cubic TiCo3B in Pm-3m, cubic by HSE06 -> Voigt–Reuss–Hill shear modulus 125.3 GPa, E_VRH 322.5 GPa, stiffness matrix element C11 510.8 GPa, stiffness matrix element C12 122.2 GPa, stiffness matrix element C44 92.77 GPa, polycrystalline Poisson's ratio ν (Hill average) 0.286
monoclinic CoIr3Ge4 in Pm, monoclinic by GGA-PBEsol -> longitudinal acoustic velocity (polycrystalline average) 4.492 km/s, transverse acoustic velocity vT in polycrystalline form 2.157 km/s, θD from elastic constants 294.1 K
monoclinic CdGeAsSb in Cc, monoclinic, -1% biaxial strain in the (100) plane by GGA-PBEsol (remark: without LO-TO splitting) -> highest optical phonon frequency at Γ 257 cm^-1
InGa3Te3Se in P3m1 by HLE17 -> mh* (harmonic average over directions) 0.285 m_e